Simulation summary

Sn<sub>2</sub>CGe (P6<sub>3</sub>mc)
functional: r2SCAN
lattice parameter a: 3.923 Å
lattice parameter c: 13.21 Å
mass per unit volume: 6.072 g/cm3
mean nearest-neighbour distance: 2.330 Å
shortest bond length from Ge to its first coordination sphere: 2.535 Å
maximum distance from Ge to its first-shell neighbors: 2.633 Å